Calculated properties

compound, space group, system, theory, remark, result
cubic Ni2GeO4, Fd-3m, (001) plane strained biaxially by +2%, r²SCAN, -, lowest optical phonon at the zone centre (negative if imaginary) 151.9 cm⁻¹
ThSe2Cl2, C2/m, -3% biaxial strain in the (001) plane, rVV10, without LO-TO splitting, highest zone-center phonon frequency 269 cm⁻¹
monoclinic magnesium cadmium zinc oxide (MgCd2Zn4O7), Cm, (001) plane strained biaxially by +0.5%, HSE, -, calculated band gap 2.2 eV
trigonal MnTeF, P3m1, at the lattice parameters of MnSeF, LDA (VWN), -, net magnetic moment 1.4 μB per atom
trigonal In3GaPAs3, P3m1, -, r2SCAN+SOC, -, volume 26 Å³ per atom
orthorhombic FeSbS, Pmn21, -, HSE, doubtful, formation energy -0.1 eV per atom
monoclinic intermetallic Au5Sn, C2, -, r²SCAN, -, density of states within about 0.2 eV of the Fermi level 0.272 states/eV per atom
tetragonal niobium fluoride (NbF4), I4/mmm, "ε = +2% along [100], all other strain components zero", rVV10, -, "density of states within about 0.2 eV of the Fermi level 0.616 states/eV per atom; energy relative to the unstrained cell 4.146 meV/atom; uniaxial stress, positive in tension 4.954 GPa"